Crystal & Symmetry & Method & Remark & Net moment [μB/atom] \\
\hline
IrCo$_{4}$Ni$_{3}$ & P3m1, trigonal & HSE12s & doubtful: the run may have ended in a false, metastable or unconverged electronic or spin state & 1.46 \\